Calculated properties

Zr6N6Te2S in P-31m
functional: mBEEF
remark: doubtful: it includes the strain energy of another functional's geometry
energy of mixing from Zr2N2Te and Zr2N2S in the P-3m1 structure: 39.07 meV/atom